First-principles data

MgHf4N5 (I4/m, #87) / PBEsol / crystal density 12.00 g/cm3 / energy relative to competing phases 11 meV per atom / D(EF) 0.20 per eV per atom
Nb4O5 (P4_2/nmc, #137) / r2SCAN / crystal density 7.02 g/cm3 / energy relative to competing phases 14 meV per atom / crystal binding energy relative to isolated atoms 6.85 eV atom⁻¹
ErZn2 (Imma) / PBEsol / crystal density 8.88 g/cm3 / energy relative to competing phases -41 meV per atom / D(EF) 0.58 per eV per atom
ZrAg2 (I4/mmm) / r2SCAN / crystal density 8.99 g/cm3 / crystal binding energy relative to isolated atoms 3.86 eV atom⁻¹ / D(EF) 0.287 per eV per atom